First-principles data

- wet-etch acid hydrolysis of the Si-O bond of Si(C6H5)(OH)2-OSiH3 by H3O⁺ in water (cluster model of a low-κ film or silane monolayer), 3 further explicit waters, etchant at 1 mol/L, associative path: ωB97M-V/SMD//B3LYP-D4 (remark: this method missed its lab check; the change with temperature is unreliable; probably too high, as the hydronium must stay beside the bond) effective activation Gibbs energy at 80 °C (maximum rise above the lowest preceding minimum, reactants included) 91.0 kJ/mol, log10 of the reaction rate per bond in 1/s from the Eyring equation at 80 °C with 1 M etchant -0.6, effective activation Gibbs energy at 160 °C (maximum rise above the lowest preceding minimum, reactants included) 107.1 kJ/mol, log10 of the reaction rate per bond in 1/s from the Eyring equation at 160 °C with 1 M etchant 0.0
- wet-etch step in which F⁻, with NH4⁺ present, breaks the Si-Si bond of Si(OH)2-Si on an edge of a ten-atom silicon cluster terminated by H (cluster model of the (100) Si face), in aqueous solution, 3 further explicit waters, etchant at 1 mol/L, its parts already together, associative path: ωB97M-V/SMD//B3LYP-D4 (remark: this method missed its lab check; the change with temperature is unreliable) effective activation Gibbs energy at 80 °C (maximum rise above the lowest preceding minimum, reactants included) 44.4 kJ/mol, base-10 logarithm of the per-bond Eyring rate in s⁻¹ at 80 °C and a pre-associated etchant concentration of 1 mol L⁻¹ 6.3